Task: estimate the HSE06 result for PbCuF₄ in I4/mcm, #140.
Answer: calculated E_g 4.15 eV